Computed values

Formula & Space group & Functional & Remark & ΔHf [eV atom⁻¹] & measured \\
\hline
orthorhombic Ag2SO4 & Fddd & PBE+D3(BJ) & - & -0.90 & formation enthalpy = -715 kJ/mol (orthorhombic, 298 K) \\
NbNa3Se4 & I-43m & r2SCAN meta-GGA & - & -1.15 & - \\
YAlPAs & R3m & r2SCAN meta-GGA & doubtful: it includes the strain energy of another functional's geometry & -0.81 & - \\
Zr2LaKO6 & Amm2 & DFT (PBEsol) & - & -3.31 & - \\
stishovite (SiO2) & P4_2/mnm & r2SCAN meta-GGA & - & -2.88 & formation enthalpy = -874.4 kJ/mol (stishovite, 298 K) \\
Pd3PtTi4Si8 & Pm & PET-MAD-S 1.6 (machine-learned potential) & - & -0.52 & - \\
ordered ZnS0.25Se0.75 & Cm & DFT (PBE) & - & -0.72 & - \\
PbLa2 & P6_3/mmc & DFT (PBE) & - & -0.47 & - \\
ordered Ag2Sb0.75As0.25 & P4mm & DFT (PBEsol) & - & 0.06 & - \\
Sn2CaSb2 & P-3m1 & PET-OMAD-S (machine-learned potential) & - & -0.28 & - \\
TiMoS2Se2 & P3m1 & PBE+D3(BJ) & - & -0.97 & - \\
GeVCSn & R3m & SevenNet-0 (machine-learned potential) & doubtful: it includes the strain energy of another functional's geometry & 0.41 & - \\
Ti2PbCaO6 & P4/mmm & DFT (PBEsol) & - & -2.81 & - \\
VPbO2Se & P4/mmm & DFT (PBE) & - & -1.20 & - \\
ordered In0.5Ga0.5As0.5Sb0.5 & R3m & DFT (PBE) & - & -0.21 & - \\
AgRbO & P4/nmm & DFT (PBEsol) & - & -0.23 & - \\
SnNaS2 & Imma & SevenNet-l3i5 (machine-learned potential) & - & -0.72 & - \\
GeTiO4 & I41md & DFT (PBEsol) & doubtful: it includes the strain energy of another functional's geometry & -2.42 & - \\
FeCo & R-3m & r2SCAN meta-GGA & doubtful: it includes the strain energy of another functional's geometry & 0.02 & - \\
MgSrO2 & R-3m & SevenNet-l3i5 (machine-learned potential) & - & -2.51 & - \\
CuMgTe2 & P3m1 & DFT (PBEsol) & - & -0.32 & - \\
SnMgH3 & Cmcm & PW91 & doubtful: it includes the strain energy of another functional's geometry & 0.25 & - \\
ordered HgTe0.75S0.25 & Cmmm & r²SCAN+rVV10 & doubtful: it includes the strain energy of another functional's geometry & 0.12 & - \\
Sn3Ge3N8 & R3 & vdW-DF-cx & doubtful: it includes the strain energy of another functional's geometry & 0.03 & - \\